KTaS₅ (No. 14) by DFT (r2SCAN) → elastic modulus c44 9.5 GPa, elastic modulus c55 6.9 GPa, elastic modulus c66 8.2 GPa, elastic modulus c15 -2.1 GPa, elastic modulus c25 -2.0 GPa, elastic modulus c35 -2.1 GPa
Rb₂TlInCl₆ (No. 14) by r2SCAN+rVV10 → elastic modulus c46 1.5 GPa
cobalt metastannate (No. 161) by r2SCAN+U → elastic modulus c11 324 GPa, elastic modulus c12 155 GPa, elastic modulus c13 129 GPa, elastic modulus c33 268 GPa, elastic modulus c44 85.7 GPa, elastic modulus c14 0.6 GPa
La₂Au₃Zn₄Sn (No. 115) by DFT (r2SCAN) → elastic modulus c11 107 GPa, elastic modulus c12 73.3 GPa, elastic modulus c13 84.5 GPa, elastic modulus c33 114 GPa, elastic modulus c44 31.7 GPa, elastic modulus c66 12.9 GPa
CaYAu₂ (No. 123) by DFT (r2SCAN) → elastic modulus c11 101 GPa, elastic modulus c12 52.3 GPa, elastic modulus c13 49.2 GPa, elastic modulus c33 98.9 GPa, elastic modulus c44 24.7 GPa, elastic modulus c66 30.2 GPa
NiAu₂AlO₆ (No. 15) by r2SCAN+U → elastic modulus c44 43.7 GPa, elastic modulus c55 80.7 GPa, elastic modulus c66 111 GPa, elastic modulus c15 93.0 GPa, elastic modulus c25 12.8 GPa, elastic modulus c35 12.9 GPa
La₅YAs₆ (No. 12) by r2SCAN+rVV10 → elastic modulus c46 18.2 GPa
AgCo₂F₁₂ (No. 2) by r2SCAN+U+rVV10 → elastic modulus c45 -3.9 GPa, elastic modulus c46 2.1 GPa, elastic modulus c56 -6.0 GPa
calcium peroxide (No. 15) by DFT (r2SCAN) → elastic modulus c46 8.4 GPa
La₅YAl₆ (No. 71) by DFT (r2SCAN) → elastic modulus c44 53.6 GPa, elastic modulus c55 10.7 GPa, elastic modulus c66 51.6 GPa
Zr₃FeCo₈ (No. 160) by DFT (r2SCAN) → elastic modulus c11 284 GPa, elastic modulus c12 130 GPa, elastic modulus c13 107 GPa, elastic modulus c33 302 GPa, elastic modulus c44 59.7 GPa, elastic modulus c14 -25.0 GPa
BSeS (No. 2) by r2SCAN+rVV10 → elastic modulus c24 2.3 GPa, elastic modulus c25 1.3 GPa, elastic modulus c26 1.8 GPa, elastic modulus c34 3.3 GPa, elastic modulus c35 -33.0 GPa, elastic modulus c36 -0.3 GPa
VPd6Al (P4/mmm) by DFT (r2SCAN) → elastic modulus c11 238 GPa, elastic modulus c12 161 GPa, elastic modulus c13 160 GPa, elastic modulus c33 231 GPa, elastic modulus c44 104 GPa, elastic modulus c66 105 GPa
Mg3Mn3O4(BO3)2 (P1) by r2SCAN+U → elastic modulus c44 32.3 GPa, elastic modulus c55 94.1 GPa, elastic modulus c66 67.3 GPa, elastic modulus c14 1.0 GPa, elastic modulus c15 -1.9 GPa, elastic modulus c16 6.4 GPa
Y₂Au₂Si₃ (No. 63) by DFT (r2SCAN) → elastic modulus c11 171 GPa, elastic modulus c12 66.3 GPa, elastic modulus c13 86.7 GPa, elastic modulus c22 207 GPa, elastic modulus c23 77.7 GPa, elastic modulus c33 202 GPa
Y₃Rh₇Cu₂ (No. 166) by DFT (r2SCAN) → elastic modulus c11 267 GPa, elastic modulus c12 137 GPa, elastic modulus c13 107 GPa, elastic modulus c33 283 GPa, elastic modulus c44 45.1 GPa, elastic modulus c14 17.7 GPa